Calculated properties

Li6TeO6 (R-3), +1.2% biaxial strain in the (0001) plane / PBEsol / electron band mass 0.73 m_0
ordered Sc$_{0.8}$In$_{0.2}$N (R$\bar{3}$m, rhombohedral) / r²SCAN / electron band mass 0.41 m_0
ordered In$_{0.75}$Ga$_{0.25}$Se (P3m1, trigonal), uniaxial strain ε = +0.5% along [0001] / PBE+D3 / electron band mass 0.08 m_0
MgZnO2 (Pmn21) / PBEsol / electron band mass 0.26 m_0
Al$_{2}$Ga$_{5}$InSe$_{8}$ (P3m1, trigonal), under biaxial strain of +3% in the (0001) plane / r2SCAN+D3(BJ) / electron band mass 0.13 m_0
Ruddlesden-Popper Sr2SnO4 (I4/mmm) / r²SCAN / electron band mass 0.36 m_0
K2CuAs (Cmcm) / PBE / electron band mass 0.28 m_0
ScTaO4 (P-4m2), at 7.5 GPa / LDA / electron band mass 0.60 m_0
BN (Fmm2), -2% uniaxial strain along [010] / rev-vdW-DF2 / electron band mass 0.47 m_0
ZnMg$_{3}$S$_{2}$Se$_{2}$ (I4/mmm, tetragonal), uniaxial strain ε = +1.5% along [100] / r²SCAN / electron band mass 0.27 m_0
Zr$_{3}$Cl$_{4}$F$_{2}$, two-dimensional structure, uniaxially strained in-plane by +1.5%, normal to a shortest lattice vector / PW91 (remark: doubtful) / electron band mass 1.26 m_0
CdZnBe$_{10}$O$_{12}$ (P1, triclinic), under biaxial strain of +1% in the (010) plane / PBE / electron band mass 0.57 m_0